## CaHBr (space group P4/nmm, #129)
r²SCAN+rVV10 results
calculated bandgap energy: 4.42 eV

## Na2CaHfO4 (space group C2/m, #12)
HSE06 results
calculated bandgap energy: 5.53 eV

## LaCl2F (space group P63/mmc, #194)
HSE06 results
calculated bandgap energy: 5.88 eV

## BaMg2F6 (space group P63/mcm)
HSE06 results
calculated bandgap energy: 9.06 eV